First-principles data

Crystal  Functional  Remark  Ed (hopping, easiest direction) [eV]
isolated Mo adatom on Cu(111) whose top layer contains Ti at a fraction of 1/4  r2SCAN+rVV10 in VASP  not checked against measurements; the program warned about an electronic state; the added element's arrangement is assumed  0.314
a single Pt adatom on Ru(0001)  r2SCAN+rVV10  this method missed its lab check on barriers  0.287